DFT results

O_i near the a-ZrO2/a-Al2O3 interface, located 1.2 Å from interface 2 within a-Al2O3, at q = 0 bonded to 1 Al + 1 O + 1 Zr, at q = -2 bonded to 2 Al + 1 Zr / HSE06 (remark: one site in one model; shallow levels aren't counted; the defect moves or rebonds away from this site; its depth differs with its charge) / lowest-formation-energy charge state with the Fermi level at the valence band edge of amorphous ZrO2: 0.00 e / stable charge state at the CBM of amorphous ZrO2: -2 e
O vacancy near the amorphous ZrO2/amorphous SiO2 interface, distance to interface 2 = 4.0 Å, in a-ZrO2, Zr coordination number 3 / r2SCAN (remark: one site in one model; shallow levels aren't counted; a nearby site is lower; a lower state of another sort isn't counted; a charge that is stable in HSE06 wasn't tried in r2SCAN; a lower structure may be missing) / lowest-formation-energy charge state with the Fermi level at the valence band edge of amorphous ZrO2: 2 e / stable charge state at the CBM of amorphous ZrO2: 0.00 e